Computed values

With r2SCAN meta-GGA, we obtain for Ti4Al [Imma] an average atomic basin volume of titanium from Bader analysis of 15.4 Å3 and an average atomic basin volume of aluminum from Bader analysis of 22.3 Å3.
With r2SCAN meta-GGA, we obtain for PtAu3 [R-3m] a Bader partial charge averaged over Pt sites of -0.07 e and a Bader partial charge averaged over Au sites of 0.02 e.
Calculations on CaLaPtSi3 [Fmmm] with r2SCAN meta-GGA (remark: metallic, and in good metals electrons carry most of the heat) yield a bulk-to-shear modulus ratio of 1.58, a longitudinal sound velocity vL of 5.41 km/s, a speed of sound (transverse waves) of 3.17 km/s, an average speed of sound of 3.52 km/s, a Debye temperature θD of 377 K and a minimum lattice thermal conductivity κ_min of 0.85 W/mK.
Calculations on La2PtCuSi4 [Amm2] with r2SCAN meta-GGA yield an ε′(633 nm) of -0.09 and an imaginary part of the dielectric constant at a wavelength of 633 nm of 18.
With r²SCAN+rVV10, we obtain for BaAu2F12 [P1] a G-modulus of 7.6 GPa, an elastic modulus of 20.2 GPa, a Poisson ratio of 0.34, a volumetric mass density of 5.65 g/cc, a bulk modulus of 20.3 GPa and a universal anisotropy index (5G_V/GR + KV/KR − 6) of 2.7.
Calculations on Mg2SeBr2 [R-3m] with r²SCAN+rVV10 yield a bulk modulus B0 of 29 GPa.
Calculations on BaSr2Au4 [I-42d] with r2SCAN meta-GGA yield a DOS(EF) of 0.40 per eV per atom.
With r2SCAN meta-GGA, we obtain for ZnOs2O6 [P4_2/mnm] an Os-site μ_spin magnitude (incl. SOC) of 0.95 Bohr magnetons.